Simulation summary

| compound | case | method | remark | result |
|---|---|---|---|---|
| clean nickel (111) surface | ordered monolayer of the amine C10H6F17N (R-NH2 → RNH2*, R = 1H,1H,2H,2H-perfluorodecyl), packing density 2.75 molecules/nm², 1 per supercell | r2SCAN+rVV10 on rev-vdW-DF2 geometries | not checked against measurements | monolayer formation energy per molecule from the uncoated substrate and the vapor (negative values favorable) -1.94 eV; substrate workfunction (WF) before SAM deposition 5.01 eV |
| bare (0001) surface of α-Al2O3 | ordered monolayer of the thiol C18H38S (R-SH → RS* + H*, R = octadecyl, H* on a surface anion), packing density 3.41 molecules/nm², 2 per supercell | BEEF-vdW on rev-vdW-DF2 geometries | not checked against measurements | monolayer formation energy per molecule from the uncoated substrate and the vapor (negative values favorable) -2.40 eV |
| bare monoclinic ZrO2(001) | ordered monolayer of the amine C18H39N (R-NH2 → RNH2*, R = octadecyl), 3.73 molecules per nm², 1 per cell | BEEF-vdW on rev-vdW-DF2 geometries | not checked against measurements; the surface may rebuild to a lower form | monolayer formation energy per molecule from the uncoated substrate and the vapor (negative values favorable) -2.27 eV |
| clean iridium (111) surface | ordered monolayer of the phosphonic acid C7H9O3P (R-PO(OH)2 → RPO3H* + ½ H2, R = benzyl), packing density 3.93 molecules/nm², 2 per supercell | r2SCAN+rVV10 on rev-vdW-DF2 geometries | not checked against measurements; a thicker slab probably binds a little more strongly | monolayer formation energy per molecule from the uncoated substrate and the vapor (negative values favorable) -1.96 eV |